Calculated properties

formula & space group & system & functional & result \\
\hline
Si3Ge2Sn & Imm2 & (100) surface, 4.0 Å film, hydrogen-capped & DFT (PBEsol) & ionization potential (IP) 4.74 eV \\
Ta$_{2}$PdSe$_{6}$ & - & freestanding sheet & DFT (PBEsol) & DOS near E$_{F}$ (about ±0.4 eV) 0.189 states/eV per atom \\